Calculated properties

Mo4GeC2P [P-6m2] by DFT (PBEsol) → R(589 nm) 61.92 %, index of refraction n for 589 nm light 2.597, index of refraction n for 193 nm light 2.075, absorption index k at 193 nm 2.707
Hf2InGe [P4/mmm] by DFT (PBEsol) → R(589 nm) 65.64 %, index of refraction n for 589 nm light 2.999, absorption index k at 589 nm 4.349, index of refraction n for 193 nm light 1.502, absorption index k at 193 nm 2.674
ZrHf2Al4 [I4/mmm], on the lattice of ZrTa2Al4 by SG4 → R(589 nm) 52.35 %, index of refraction n for 589 nm light 3.420, absorption index k at 589 nm 3.028, index of refraction n for 193 nm light 1.578, absorption index k at 193 nm 2.639
SiW2 [P-31m], +2% equibiaxial strain in (0001), other strain components zero by DFT (r2SCAN) → R(589 nm) 51.52 %, index of refraction n for 589 nm light 4.565, absorption index k at 589 nm 2.587, index of refraction n for 193 nm light 1.484, absorption index k at 193 nm 2.736
CRu6Ti2 [Fm-3m] by LAK → R(589 nm) 60.36 %, index of refraction n for 589 nm light 6.069, absorption index k at 589 nm 3.357, index of refraction n for 193 nm light 1.374, absorption index k at 193 nm 2.384
PbS3 [P21/m], at 1.5 GPa by rev-vdW-DF2 → R(589 nm) 41.45 %, index of refraction n for 589 nm light 2.627, absorption index k at 589 nm 2.189, index of refraction n for 193 nm light 1.306, absorption index k at 193 nm 1.753
Cd3HgS3Se [P4/mmm] by DFT (r2SCAN) → R(589 nm) 28.77 %, index of refraction n for 589 nm light 3.286, index of refraction n for 193 nm light 1.432, absorption index k at 193 nm 1.780
L12 Pd3Sn [Pm-3m], +1.5% biaxial strain in the (111) plane by AK13 → R(589 nm) 67.88 %, index of refraction n for 589 nm light 2.708, absorption index k at 589 nm 4.469, index of refraction n for 193 nm light 1.307, absorption index k at 193 nm 1.657
Au3Ni8Pd [P-6m2] by DFT (r2SCAN) → R(589 nm) 66.37 %, index of refraction n for 589 nm light 2.287, absorption index k at 589 nm 4.049, index of refraction n for 193 nm light 1.251, absorption index k at 193 nm 1.603
PtSbS [P213], at 2 GPa by MS-PBEl → R(589 nm) 39.64 %, index of refraction n for 589 nm light 3.549, absorption index k at 589 nm 1.681, index of refraction n for 193 nm light 1.874, absorption index k at 193 nm 2.152
AsPbPd5 [P4/mmm] by r2SCAN+rVV10 → R(589 nm) 62.95 %, index of refraction n for 589 nm light 2.818, absorption index k at 589 nm 3.981, index of refraction n for 193 nm light 1.588, absorption index k at 193 nm 1.730
AgAuPd4Sn2 [P4/nmm] by TASK → R(589 nm) 55.43 %, index of refraction n for 589 nm light 1.170, absorption index k at 589 nm 2.406, index of refraction n for 193 nm light 1.609, absorption index k at 193 nm 1.932
Ge2NiZr [P4/nmm] by DFT (PBEsol) → R(589 nm) 55.02 %, index of refraction n for 589 nm light 3.106, absorption index k at 589 nm 3.281, index of refraction n for 193 nm light 1.655, absorption index k at 193 nm 2.440
Bi2Ir2O7 [Fd-3m] by LAK → R(589 nm) 10.98 %, index of refraction n for 589 nm light 1.970, absorption index k at 589 nm 0.178, index of refraction n for 193 nm light 1.629, absorption index k at 193 nm 1.808
CoSnTe [P21/c] by DFT (PBEsol) → R(589 nm) 53.90 %, index of refraction n for 589 nm light 4.764, absorption index k at 589 nm 2.848, index of refraction n for 193 nm light 1.065, absorption index k at 193 nm 2.379
Pd5ZnBi [P4/mmm], +3% biaxial strain in the (001) plane by MS0 → R(589 nm) 65.86 %, index of refraction n for 589 nm light 2.466, absorption index k at 589 nm 4.109, index of refraction n for 193 nm light 1.281, absorption index k at 193 nm 1.585